Crystal & Space group & Theory & Energy offset between the first and second valence bands [eV] \\
\hline
BiMgGaS4 & Imma & r²SCAN & 0.22 \\
NaB3H8 & #31 & r2SCAN+rVV10 & 0.03 \\
CaBiO2Cl & P21/m & r²SCAN & 0.27 \\
K2PdPo2 & #71 & r2SCAN+rVV10 & 0.36 \\
Na2CdSiO4 & #82 & r²SCAN & 0.01 \\
Na3AuO2 & #136 & r²SCAN & 0.00 \\
C12H11N3O5 & P21 & r2SCAN+rVV10 & 0.00 \\
TlHSO4 & P21/m & r²SCAN & 0.00 \\
NaCu2PSe4 & #121 & r²SCAN & 0.43 \\
cubic Ca3AsN & - & r²SCAN & 0.00 \\
gamma-AgI & - & r2SCAN+rVV10 & 0.00 \\
Li2HfO3 & #15 & r²SCAN & 0.07 \\
ZnIn2Se4 & #160 & r2SCAN+rVV10 & 0.00 \\
Ba3WO5Br2 & #63 & r²SCAN & 0.07 \\
C22H28I2N4O2PtS2 & P-1 & r2SCAN+rVV10 & 0.07 \\
AcWN3 & #161 & r²SCAN & 0.12 \\